DFT results

| Formula | Case | Method | Remark | Standard Gibbs free energy change at 25 °C [kJ mol⁻¹] |
|---|---|---|---|---|
| aqueous conversion of [Te(C6H4O2)(OH)2] (seesaw, singlet, ligand bound by 2 phenolic O) to [Te(C6H4O2)(OH)2(H2O)] (square pyramidal, singlet, ligand bound by 2 phenolic O) | balanced by liquid water; ligand, in any protonation state: catecholate | PBE0-D3(BJ)/SMD//B3LYP-D4 with no outer waters | not checked against measurements | 8.5 |
| aqueous conversion of [Sn(C2H3O2)2(H2O)2] (distorted seesaw, singlet, ligand bound by 2 carboxyl O) to [Sn(C2H3O2)2] (pyramidal, with the ion at the apex, singlet, ligand bound by 4 carboxyl O) | balanced by liquid water; ligand, in any protonation state: acetate | r2SCAN-D4/SMD//B3LYP-D4 with no outer waters | not checked against measurements | -11.3 |
| aqueous conversion of [Cr(C2H5O7P2)(OH)(H2O)3]⁻ (octahedral, quartet, ligand bound by 2 phosphoryl O, protonated at alcohol O and phosphoryl O) to [Cr(C2H4O7P2)(H2O)3]⁻ (octahedral, quartet, ligand bound by 1 alcohol O and 2 phosphoryl O, protonated at phosphoryl O) | balanced by liquid water; ligand, in any protonation state: 1-hydroxyethane-1,1-diphosphonate | PBE0-D3(BJ)/SMD//B3LYP-D4 with no outer waters | not checked against measurements | 10.0 |
| aqueous conversion of [Sc(C3H3O4)(H2O)5]²⁺ (pentagonal bipyramidal, singlet, ligand bound by 2 carboxyl O, protonated at carboxyl O) to [Sc(C3H3O4)(H2O)6]²⁺ (capped trigonal prismatic, singlet, ligand bound by 1 carboxyl O, protonated at carboxyl O) | balanced by liquid water; ligand, in any protonation state: malonate | ωB97M-V/SMD//B3LYP-D4 with no outer waters | not checked against measurements | 15.6 |